Formula & Space group & Method & Calculated band gap [eV] \\
\hline
YCuS2 & Pnma & HSE06 & 2.65 \\